Computed values

IrNi4V (C2/m, #12) by r²SCAN => total magnetic moment per atom 0.13 μB/atom
NpBi2CaO8 (Cmmm, #65) by r²SCAN => electric field gradient Vzz at Ca 3.89 ×10²¹ V/m², electric field gradient asymmetry η at the calcium nucleus 0.53, magnitude of e²qQ/h at the Ca site 3.84 MHz, highest pure quadrupole resonance frequency of calcium 0.798 MHz, electric field gradient Vzz at Bi -24.4 ×10²¹ V/m², electric field gradient asymmetry η at the bismuth nucleus 0.36
BiLa3Na4S8 (R-3m, #166) by r2SCAN+rVV10 => S 3p orbital occupancy per atom 4.9, barycentre of the filled part of the S 3p band referenced to the valence band edge Ev -1.39 eV
U2AsON (P3m1, #156) by r²SCAN => avg. Bader charge (U) 2.12 e, avg. Bader charge (As) -1.34 e, avg. Bader charge (O) -1.30 e, avg. Bader charge (N) -1.59 e